Simulation summary

- Na2Li2RhO4 in C2/m: PBEsol ⟨d⟩ from the Na site to its 8 NNs 2.558 Å
- NaOsOBr4 in C2/m: r²SCAN+D3(BJ) ⟨d⟩ from the Na site to its 8 NNs 3.127 Å